| Compound | Space group | Case | Method | Result |
|---|---|---|---|---|
| GaAl5N6 | P31m | - | PET-MAD-S 1.6 (machine-learned potential) | volume 10.6 Å³/atom |
| hexagonal VNbC2 | P-6m2 | neutral vanadium vacancy (Vac_{V}), 36-site supercell | r²SCAN | density of states within about 0.4 eV of the Fermi level 0.587 states/eV per atom |
| monoclinic GeSi2N4(010) slab | P21/m | d_slab = 7.4 Å | PBE+D3 | ionization potential 5.70 eV |
| hexagonal bismuth telluride chloride | P63mc | nanosheet, layer count 1 | PBE+D3(BJ) | mean distance to the nearest neighbour 2.968 Å; height between the outermost atoms 3.425 Å; lattice constant a 4.229 Å |
| tetragonal Hf2CN | P4/mmm | neutral Hf vacancy (VHf) (next to 2 C and 4 N), 32-atom supercell, referenced to the pure elements | GGA-PBEsol | formation energy 4.93 eV |
| molybdic oxide-II | P21/m | F incorporated on the O sublattice (FO) (site 2 of 3), x_F = 16.7% | r2SCAN+rVV10 | lattice constant a 3.703 Å; lattice constant b 3.871 Å; mean distance from the doped site to its 2 nearest neighbours 1.995 Å; change in volume per atom -0.047 % |
| tetragonal WAs | I41md | - | LDA | density of states within about 0.2 eV of the Fermi level 0.622 states/eV per atom; mean Fermi velocity 4.159 10⁵ m/s |
| La2MgIn9 | P-3m1 | neutral Mg interstitial, 36-atom cell, from the pure elements | SevenNet-0 (machine-learned potential) | formation energy 0.15 eV |